r2SCAN+D3(BJ) predicts that orthorhombic mercury monoxide (under uniaxial strain of +0.75% in the [100] direction) (remark: without LO-TO splitting) has a highest-frequency Γ mode without LO–TO splitting of 581 cm-1.

SevenNet-0 (machine-learned potential) gives Al2LuMg3N3O3 (space group C2/m) (remark: without LO-TO splitting) a highest-frequency Γ mode without LO–TO splitting of 680 cm-1.

PBEsol gives AgPd8 (space group I4/mmm) (remark: without LO-TO splitting) a highest-frequency Γ mode without LO–TO splitting of 198 cm-1.

PBEsol gives SnCdAsSb (space group Cc) (remark: without LO-TO splitting) a highest-frequency Γ mode without LO–TO splitting of 214 cm-1.

PBEsol predicts that Cd5OS4 (space group I-4m2) (remark: without LO-TO splitting) has a highest-frequency Γ mode without LO–TO splitting of 364 cm-1.

PBEsol predicts that B6As (space group R-3m) (+1.5% shear strain between [0001] and [11-20]) (remark: without LO-TO splitting) has a highest-frequency Γ mode without LO–TO splitting of 1029 cm-1.

PET-OMat-S (machine-learned potential) gives Al4PdSc5 (space group P4/mmm) (remark: without LO-TO splitting) a highest-frequency Γ mode without LO–TO splitting of 277 cm-1.

HISS+SOC predicts that Al5Co2Ta (space group I4/mmm) (remark: without LO-TO splitting) has a highest-frequency Γ mode without LO–TO splitting of 413 cm-1.

LDA gives ordered Hg0.5Zn0.5S0.5Se0.5 (space group R3m) (-1.5% (0001) biaxial strain) (remark: without LO-TO splitting) a highest-frequency Γ mode without LO–TO splitting of 286 cm-1.

PBEsol predicts that V5C4N (space group R-3m) (remark: without LO-TO splitting) has a highest-frequency Γ mode without LO–TO splitting of 728 cm-1.

PET-OMat-S (machine-learned potential) predicts that Ga5PtLa (space group P4/mmm) (remark: without LO-TO splitting) has a highest-frequency Γ mode without LO–TO splitting of 197 cm-1.

PBEsol predicts that Cs2SnF6 (space group Fm-3m) (on the lattice of Cs2GeF6) (remark: without LO-TO splitting) has a highest-frequency Γ mode without LO–TO splitting of 541 cm-1.

PET-OMat-S (machine-learned potential) gives GaCu2RhSc4 (space group R-3m) (remark: without LO-TO splitting) a highest-frequency Γ mode without LO–TO splitting of 239 cm-1.

PBEsol predicts that Ba2AlAgO4 (space group P4/mmm) (remark: without LO-TO splitting) has a highest-frequency Γ mode without LO–TO splitting of 591 cm-1.

vdW-DF-cx predicts that TeAsBr (space group P3m1) (remark: without LO-TO splitting) has a highest-frequency Γ mode without LO–TO splitting of 238 cm-1.

PET-OMat-S (machine-learned potential) gives PbRhZrLi (space group F-43m) (remark: without LO-TO splitting) a highest-frequency Γ mode without LO–TO splitting of 351 cm-1.